{"formula": "K3TeCl", "sg": "P21/m", "xc": "r²SCAN+rVV10", "Cl 3p orbital occupancy per atom": 5.8, "centre of gravity of the occupied Cl 3p states with respect to the top of the valence band [eV]": -3.56}
{"formula": "Ba2ZnAl5 intermetallic", "sg": "Cmcm", "xc": "r2SCAN", "Ba 5p orbital occupancy per atom": 5.9, "Ba 5p-band center vs. EF (occupied states) [eV]": -13.60, "Zn 3d orbital occupancy per atom": 10, "Zn 3d-band center vs. EF (occupied states) [eV]": -7.40, "Al 3p orbital occupancy per atom": 2.5, "Al 3p-band center vs. EF (occupied states) [eV]": -2.70}
{"formula": "IrPS", "sg": "Pca21", "xc": "r2SCAN", "Ir 5d orbital occupancy per atom": 7.9, "centre of gravity of the occupied Ir 5d states with respect to the top of the valence band [eV]": -2.64, "P 3p orbital occupancy per atom": 3.3, "centre of gravity of the occupied P 3p states with respect to the top of the valence band [eV]": -3.96, "S 3p orbital occupancy per atom": 4.4, "centre of gravity of the occupied S 3p states with respect to the top of the valence band [eV]": -4.27}
{"formula": "Ca2Pt6B (calcium platinum boride)", "sg": "Fm-3m", "xc": "r2SCAN", "Pt 5d orbital occupancy per atom": 9.1, "Pt 5d-band center vs. EF (occupied states) [eV]": -2.96, "B 2p orbital occupancy per atom": 2.6, "B 2p-band center vs. EF (occupied states) [eV]": -5.15}
{"formula": "Mg3Ru5P4 (magnesium ruthenium phosphide)", "sg": "Pm", "xc": "r2SCAN", "Ru 4d orbital occupancy per atom": 7.5, "Ru 4d-band center vs. EF (occupied states) [eV]": -2.80, "P 3p orbital occupancy per atom": 3.7, "P 3p-band center vs. EF (occupied states) [eV]": -5.22}
{"formula": "MoPd2Si3 (molybdenum palladium silicide)", "sg": "Pmc21", "xc": "r2SCAN", "Mo 4d orbital occupancy per atom": 5.7, "Mo 4d-band center vs. EF (occupied states) [eV]": -2.94, "Pd 4d orbital occupancy per atom": 9.2, "Pd 4d-band center vs. EF (occupied states) [eV]": -4.34, "Si 3p orbital occupancy per atom": 2.7, "Si 3p-band center vs. EF (occupied states) [eV]": -4.12}
{"formula": "Ce3Pb2Sn5 intermetallic", "sg": "Cmmm", "xc": "r2SCAN", "Pb 6p orbital occupancy per atom": 2.3, "Pb 6p-band center vs. EF (occupied states) [eV]": -2.58, "Sn 5s orbital occupancy per atom": 1.5, "Sn 5s-band center vs. EF (occupied states) [eV]": -6.97, "Sn 5p orbital occupancy per atom": 2.5, "Sn 5p-band center vs. EF (occupied states) [eV]": -2.26}
{"formula": "Er3FO10Se2Si", "sg": "Pnna", "xc": "r2SCAN", "O 2p orbital occupancy per atom": 4.9, "centre of gravity of the occupied O 2p states with respect to the top of the valence band [eV]": -2.31, "F 2p orbital occupancy per atom": 5.6, "centre of gravity of the occupied F 2p states with respect to the top of the valence band [eV]": -3.26}
{"formula": "Sc5HfAg4 intermetallic", "sg": "P4/mmm", "xc": "r2SCAN", "Sc 3d orbital occupancy per atom": 1.8, "Sc 3d-band center vs. EF (occupied states) [eV]": -1.55, "Hf 5d orbital occupancy per atom": 3.2, "Hf 5d-band center vs. EF (occupied states) [eV]": -1.01, "Ag 4d orbital occupancy per atom": 9.7, "Ag 4d-band center vs. EF (occupied states) [eV]": -5.38}
{"formula": "LaTiGe (lanthanum titanium germanide)", "sg": "I4/mmm", "xc": "r2SCAN", "La 5d orbital occupancy per atom": 2.2, "La 5d-band center vs. EF (occupied states) [eV]": -1.65, "La 4f orbital occupancy per atom": 0.1, "La 4f-band center vs. EF (occupied states) [eV]": -1.25, "Ti 3d orbital occupancy per atom": 2.8, "Ti 3d-band center vs. EF (occupied states) [eV]": -1.34}
{"formula": "Y6SnSe4 (yttrium tin selenide)", "sg": "Cmcm", "xc": "r²SCAN+rVV10", "Y 4d orbital occupancy per atom": 2.1, "Y 4d-band center vs. EF (occupied states) [eV]": -2.87, "Sn 5s orbital occupancy per atom": 1.3, "Sn 5s-band center vs. EF (occupied states) [eV]": -7.61, "Sn 5p orbital occupancy per atom": 3.2, "Sn 5p-band center vs. EF (occupied states) [eV]": -2.21}
{"formula": "Ba2Zn4Ga3Sn intermetallic", "sg": "P-4m2", "xc": "r2SCAN", "Ga 4p orbital occupancy per atom": 3.1, "Ga 4p-band center vs. EF (occupied states) [eV]": -2.14, "Sn 5s orbital occupancy per atom": 1.6, "Sn 5s-band center vs. EF (occupied states) [eV]": -7.23, "Sn 5p orbital occupancy per atom": 3.4, "Sn 5p-band center vs. EF (occupied states) [eV]": -2.74}